compound  space group  system  measured  method  remark  result
monoclinic ZrO2  P21/c  (010) surface, 7.9 Å film  ZrO2 (monoclinic, P21/c): mean surface energy 1.9 J/m² (surface enthalpy, derived from experimental data)  LDA  doubtful: it includes the strain energy of another functional's geometry  surface energy 2.61 J/m²
WMoGeSi3  P4mm  neutral W-on-Mo antisite, 24-atom cell  -  PBEsol  -  density of states within about 0.4 eV of the Fermi level 0.157 states/eV per atom